DFT results

Crystal & System & Functional & N Bader charge q (ground state) [e] & Δq$_{Bader}$(N) relative to the pristine bulk [e] \\
\hline
β-Si$_{3}$N$_{4}$ & Hf-for-Si substitution, charge 0, atom: N with 2 Si at 1.71 Å and 1 Hf at 2.00 Å, 2.0 Å from the defect & r2SCAN & -2.12 & 0.19 \\